First-principles data

With r2SCAN+rVV10, we obtain for Mo(CO)6 on NH-terminated θ-TaN(0001), a complete NH layer occupying the next N sites (intact molecule, surface coverage 1.12 nm^-2) (remark: an idealized termination) a smallest interatomic distance between non-bonded adsorbate O and surface H atoms of 2.42 Å.